Simulation summary

Q: What does transition-state theory on r2SCAN+rVV10 give for bis(ethylcyclopentadienyl)ruthenium adsorbed on a full inhibitor layer of butanethiol (bound by BuSH → C4H9S* + H*; 0.7 per nm²) on dried a-SiO2 with strained, exposed Si sites and 1.4 free OH/nm² (1.45 nm² of surface per supercell) (remark: not checked against measurements; one patch of a glass that a learned potential made; the slab has a lower form; with estimated vibrations)?
A: The Arrhenius activation energy of molecular desorption (250 °C) is 0.87 eV, the log10 of the prefactor of molecular desorption in s⁻¹ (250 °C) is 18.2, the log10 of the rate constant of molecular desorption in s⁻¹ (150 °C) is 7.9, the log10 of the rate constant of molecular desorption in s⁻¹ (250 °C) is 9.9 and the log10 of the rate constant of molecular desorption in s⁻¹ (350 °C) is 11.2.

Q: What does transition-state theory on optB88-vdW//r2SCAN+rVV10 give for MoO2Br2 adsorbed on a full inhibitor layer of (dimethylamino)trimethylsilane (bound by SiMe3(NMe2) → SiC5H14N* + ½ H2; 2.0 per nm²), less one molecule per cell, on bare W(110) (1.48 nm² cell) (remark: not checked against measurements; with estimated vibrations)?
A: The Arrhenius activation energy of molecular desorption (400 °C) is 4.65 eV, the log10 of the rate constant of molecular desorption in s⁻¹ (250 °C) is -25.7, the log10 of the rate constant of molecular desorption in s⁻¹ (400 °C) is -15.7 and the log10 of the rate constant of molecular desorption in s⁻¹ (550 °C) is -9.4.